formula	symmetry	case	theory	remark	result	lab value
orthorhombic ordered GaSb₀.₅As₀.₅	Imm2, orthorhombic	-	PBEsol+D3	doubtful: a label or description may not fit the structure that was computed	theoretical band-gap energy 0.00 eV	GaSb0.5As0.5 (alloy, F-43m): band gap = 0.81 eV
trigonal HfS₂TaTe₂	P3m1, trigonal	-	r2SCAN+rVV10	-	N(E) within ~0.2 eV of E_F 0.523 states/eV per atom	-
rhombohedral NaRhSe₂ (sodium rhodium selenide)	R3̄m, rhombohedral	-	r2SCAN	-	formation enthalpy -0.84 eV/atom	-
rhombohedral Sr₈SnPbO₁₂ (strontium tin lead oxide)	R3̄, rhombohedral	-	r2SCAN	-	cell parameter a 9.982 Å; c-axis length 12.12 Å; mass density 5.806 g/cm^3; average distance from each atom to its closest neighbor 2.291 Å; min. Sr–1NN distance 2.486 Å; longest Sr–neighbour distance in the first coordination sphere 2.924 Å	-
orthorhombic AsBiLa₂O₄Te₂	Amm2, orthorhombic	-	PBEsol	doubtful: the gap is so narrow that the bands may be inverted	orientationally averaged effective hole mass (harmonic average) 0.739 m₀	-
orthorhombic intermetallic PtAgCuAl	Pmmm, orthorhombic	-	PBEsol+SOC	-	N(E) within ~0.2 eV of E_F 0.383 states/eV per atom	-
tetragonal ordered SrMg₀.₂₅Zn₀.₇₅	I4/mmm, tetragonal	-	r2SCAN-L	doubtful: it includes the strain energy of another functional's geometry	ΔE relative to the P4/mmm configuration -7.270 meV atom⁻¹	-
trigonal MgSeTe₂Zn₂	P3m1, trigonal	-	PBEsol	-	orientationally averaged effective hole mass (harmonic average) 0.243 m₀; G_VRH 19.24 GPa; Young's modulus (Voigt–Reuss–Hill average) 50.91 GPa; C11 76.73 GPa; C12 33.11 GPa	-
cubic CdO (cadmium oxide)	Fm3̄m, cubic	-	r2SCAN+rVV10	-	G_VRH 55.41 GPa; Young's modulus (Voigt–Reuss–Hill average) 148.5 GPa; Poisson's ratio (Voigt–Reuss–Hill average) 0.340; longitudinal wave velocity of the polycrystalline aggregate 5.292 km s⁻¹; isotropic aggregate V_S 2.604 km s⁻¹; θ_D^el 369.8 K	Debye temperature = 255 K (NaCl structure, diffraction, neutral-atom scattering factors, X-ray Debye-Waller factors)
tetragonal intermetallic MnPd₂Co	I4/mmm, tetragonal	-	SevenNet-l3i5 (machine-learned potential)	-	bulk modulus B_0 117 GPa	-
Ba2InP2	Cmc21	+1% biaxial strain in the (001) plane	r2SCAN	-	cell parameter a 4.375 Å; lattice constant b 16.70 Å; c-axis length 8.970 Å; mass density 4.574 g/cm^3; average distance from each atom to its closest neighbor 2.878 Å; min. P–1NN distance 2.597 Å	-
NdRu2CP	Cmcm	-	PBEsol	-	N(E) within ~0.2 eV of E_F 1.269 states/eV per atom; spin polarization near the Fermi level 67.31 %; maximum atom-resolved spin moment 2.920 μB	-
monoclinic NiLi₂CuO₄ (nickel lithium copper oxide)	P2/m, monoclinic	-	BEEF-vdW	-	V/N 9.0 Å³/atom	-
tetragonal ordered Mg₀.₅Cd₀.₅Ag	P4/mmm, tetragonal	-	r2SCAN	-	mass density 7.962 g/cm^3; average distance from each atom to its closest neighbor 2.882 Å; cell parameter a 4.603 Å; c-axis length 3.469 Å; mean bond length between the Cd site and its 12 nearest neighbours 3.006 Å	-
rhombohedral F₃K₃O₃Te	R3, rhombohedral	(0001) in-plane biaxial strain of +3%	PBEsol	-	V/N 17.6 Å³/atom	-
V2Bi5O12	C2/m	spins ferromagnetic	PBEsol	-	V/N 13.9 Å³/atom	-
tetragonal Ir₂Ni₄Ga₂C (iridium nickel gallium carbide)	P4/mmm, tetragonal	-	PBEsol	-	V/N 11.7 Å³/atom	-
triclinic Br₄SW	P1̄, triclinic	pressurized to 0.5 GPa	DD-r2SCANH	-	theoretical band-gap energy 2.68 eV	-
monoclinic Ag₂CaI₄ (silver calcium iodide)	C2/m, monoclinic	-	DD-r2SCANH	-	theoretical band-gap energy 4.03 eV	-
tetragonal intermetallic Ta₅Pd₂	I4/mmm, tetragonal	+3.6% axial strain in the [100] direction	MS1	-	N(E) within ~0.2 eV of E_F 0.874 states/eV per atom	-
orthorhombic intermetallic Co₂PtCu	Pmmm, orthorhombic	-	PBEsol	without LO-TO splitting	ω_max(Γ) 259 cm⁻¹	-
monoclinic Se₃SiSr₂Te	P2₁/m, monoclinic	-	HSE06	-	theoretical band-gap energy 2.41 eV	-
Hf3S2Se2Te2	P3m1	-	vdW-DF	-	V/N 28.7 Å³/atom	-
monoclinic K₂Zr₂O₅ (potassium zirconium oxide)	C2/m, monoclinic	-	HSE06	-	theoretical min. direct gap 5.272 eV; median optical transition energy 10.02 eV	-